Simulation summary

formula & space group & theory & calculated electronic band gap [eV] \\
\hline
ordered Sc$_{0.25}$Ga$_{0.25}$Al$_{0.5}$N & Pm, no. 6 & WC & 3.00 \\